Calculated properties

With GGA-PBEsol, we obtain for BaSrBi (I4/mmm, #139) a softest optical mode frequency at q = 0 (negative if unstable) of -102.4 1/cm. Calculations on the (112̄0) CdZnSSe surface (P3m1, #156) (film 8.0 angstroms in thickness) with LDA yield an ionization potential of 6.00 eV. With RPBE, we obtain for the (101̄0) Zr₃CN₂ surface (P3̄m1, #164) (film 8.5 angstroms in thickness) a work function of 3.46 eV. With r²SCAN+D3(BJ)-ATM, we obtain for the (112̄0) ScTe₂Sb₃Se surface (R3m, #160) (film 8.3 angstroms in thickness) an ionization potential of 4.35 eV. Calculations on Fe substituting for Mo in γ-MoC (P-6m2) (5.56% Fe) with GGA-PBEsol yield an a of 2.883 Å, a unit-cell edge length c of 2.794 Å, an average distance from the dopant site to its 6 nearest neighbors of 2.138 Å and a relative change in mean atomic volume of -1.189 %. Calculations on the (110) GeAlAsSe surface (P4/mmm, #123) (film 16.4 angstroms in thickness) with AM05 (remark: doubtful: it includes the strain energy of another functional's geometry) yield a surface energy of 0.25 J/m^2. Calculations on Ag₃Cr₃Se₂STe₃ (Cm, #8) with LDA yield a ρ of 6.958 g/cc, a nearest-neighbor distance averaged over all atoms of 2.504 Å, an a of 6.435 Å, a cell length b of 11.13 Å, a unit-cell edge length c of 7.338 Å and an interaxial angle β in the conventional cell of 107.1 °. Calculations on the (100) surface of NiAgIn4 (I422) (6.8 Å film) with GGA-PBE yield a surface energy of 0.46 J/m^2. With PBE+D3(BJ), we obtain for HfVS₄ (C2/m, #12) a net spin moment of 0.17 μB per atom. Calculations on Ti(Ta) in KTaO₃ (Pm3̄m, #221) (substituted fraction x = 1/8) with GGA-PBEsol yield an a of 3.986 Å, an average distance from the dopant site to its 6 nearest neighbors of 1.999 Å and a relative change in mean atomic volume of -0.295 %. With HSE, we obtain for CdMnCl4 (P2/m) a net spin moment of 0.83 μB per atom. With MACE-MPA-0 (machine-learned potential), we obtain for the (101̄0) wurtzite CdS surface (film 14.3 angstroms in thickness) a surface energy of 0.30 J/m^2.